DFT results

## WSn2S4Se2 [C2/m, No. 12]
LDA results
near-Fermi-level density of states (DOS, window half-width ≈ 0.2 eV): 0.547 states/eV per atom